Simulation summary

According to DFT-r2SCAN, CsBrF₂ (#58) (pressure: 8 GPa) has a longest center-to-vertex distance in the F coordination polyhedron of 1.960 Å and a volume change of -28.90 %.